{"compound": "TaCu₂Al intermetallic", "space_group": "P4mm, tetragonal", "system": "Cd-for-Al substitution, 1 out of 8", "method": "optPBE-vdW", "near-Fermi-level density of states (DOS, window half-width ≈ 0.4 eV) [states/eV per atom]": 0.425}